- breakdown of CFCO already adsorbed on ruthenium (0001) into CF* and CO*: RPBE//rev-vdW-DF2 (remark: not checked against measurements) energy of reaction with all species adsorbed separately -1.54 eV
- zinc-blende SiC, interstitial Zn: r2SCAN with HSE06 band edges (remark: a further charge may be stable; a lower state may be missing) max. stable charge state q 2 e, lowest stable charge state 0.00 e